First-principles data

DD-RSH-CAM run on Zn4S3Se [Pmm2, orthorhombic] finished: calculated band gap = 3.6 eV
CHGNet 0.3.0 (machine-learned potential) run on CrB-type YSi (remark: without LO-TO splitting) finished: highest zone-center phonon = 238 cm-1
SevenNet-l3i5 (machine-learned potential) run on Ti3Fe2Zn [P4/mmm, tetragonal] finished: shear modulus (Hill average) = 45.67 GPa, Young's modulus (Hill average) = 124.0 GPa, elastic constant C11 = 212.3 GPa, elastic constant C12 = 119.4 GPa, elastic constant C13 = 115.2 GPa, elastic constant C33 = 184.0 GPa
DFT (PBEsol) run on Li3Nb3Fe2OsSn3 [Imm2, orthorhombic] finished: calculated band gap = 0.5 eV
HSE06 hybrid DFT run on W2IrNi [P4/mmm], on the lattice of W2IrRh finished: calculated band gap = 0.0 eV
DFT (PBEsol) run on Ga2AlInN2As2 [Pm] finished: density of states within about 0.4 eV of the Fermi level = 0.037 states/eV per atom, shear modulus (Hill average) = 53.06 GPa, Young's modulus (Hill average) = 135.6 GPa, highest zone-centre vibration of the computed cell = 640.0 cm⁻¹, energy of mixing from GaAlNAs and GaInNAs in the Pmn21 structure = 9.665 meV/atom, Poisson's ratio (Hill average) = 0.278
DFT (PBEsol) run on In3Al2P5 [R3m] finished: formation energy = -0.3 eV/atom
HSE06 hybrid DFT run on MgNaAgSnS4 [I-4, tetragonal] finished: highest zone-centre vibration of the computed cell = 350.9 cm⁻¹